DFT results

MACE-MPA-0 (machine-learned potential) run on Ta₂TiO₆ (space group C2/m), ordering with C2/m symmetry, 33% of pairs unlike finished: energy per atom referenced to the C2/m-ordered phase with 67% unlike pairs = 1.488 meV atom⁻¹
LC-ωPBE run on FrAgCu₂S₂ (space group C2/c), P1̄ configuration (remark: doubtful: it includes the strain energy of another functional's geometry) finished: energy per atom referenced to the C2/m-ordered phase with 67% unlike pairs = 0.250 meV atom⁻¹
optPBE-vdW run on Sr₆AsP₂At₃ (space group C2/m), ordering with C2/m symmetry, 33% of pairs unlike (remark: doubtful: it includes the strain energy of another functional's geometry) finished: energy per atom referenced to the C2/m-ordered phase with 67% unlike pairs = 0.387 meV atom⁻¹
r2SCAN+D4 run on RbAg₂AuS₂ (space group C2/m), ordering with C2/m symmetry, 33% of pairs unlike (remark: doubtful: it includes the strain energy of another functional's geometry) finished: energy per atom referenced to the C2/m-ordered phase with 67% unlike pairs = 8.211 meV atom⁻¹
MS-B86bl run on HfZn₃AlGa₂ (space group C2/c) (remark: doubtful: it includes the strain energy of another functional's geometry) finished: energy per atom referenced to the C2/m-ordered phase with 67% unlike pairs = 2.175 meV atom⁻¹
PBEsol run on Ag2Cr2SnS6 (space group C2/m), C2/m order with 33% unlike pairs (remark: doubtful: the cells may differ in a second way, such as a distortion that only some of them made, so their differences needn't come from the stated change) finished: energy per atom referenced to the C2/m-ordered phase with 67% unlike pairs = -5.007 meV atom⁻¹
HSE12 run on Fr3CuAg2Bi2 (space group C2/m), C2/m order with 33% unlike pairs (remark: doubtful: it includes the strain energy of another functional's geometry) finished: energy per atom referenced to the C2/m-ordered phase with 67% unlike pairs = -1.318 meV atom⁻¹
HSE06 run on In₃TiSn₂O₆ (space group C2/m), ordering with C2/m symmetry, 56% of pairs unlike (remark: doubtful: it includes the strain energy of another functional's geometry) finished: energy per atom referenced to the C2/m-ordered phase with 67% unlike pairs = -15.80 meV atom⁻¹
PET-OMat-S (machine-learned potential) run on LaY₂In₃Se₆ (space group C2/m), ordering with C2/m symmetry, 56% of pairs unlike finished: energy per atom referenced to the C2/m-ordered phase with 67% unlike pairs = 0.061 meV atom⁻¹
HSE06 run on Ba₃Cu₆SiGe₂ (space group C2/c) (remark: doubtful: it includes the strain energy of another functional's geometry) finished: energy per atom referenced to the C2/m-ordered phase with 67% unlike pairs = -0.182 meV atom⁻¹
MACE-MPA-0 (machine-learned potential) run on HfSiGe2O8 (space group C2/m), C2/m order with 33% unlike pairs finished: energy per atom referenced to the C2/m-ordered phase with 67% unlike pairs = 20.62 meV atom⁻¹